r2SCAN+rVV10 gives a full inhibitor layer of acetylacetone (enol) (bound by Hacac → C5H7O2* + H*, opening a bond of the surface) on amorphous SiO2 with 4.1 OH per nm² (1.45 nm² cell, 0.7 molecules per nm²) (remark: one more molecule would fit; one patch of a glass that a learned potential made; the slab has a lower form; this layer may not form) an average length of the O–Si bonds anchoring the molecules to the surface of 1.82 Å, a mean Bader (QTAIM) charge of a molecule's largest adsorbed fragment of -0.81 e and a μ_cell(inhibited) − μ_cell(uninhibited), positive for the positive end outward of 0.84 e Å.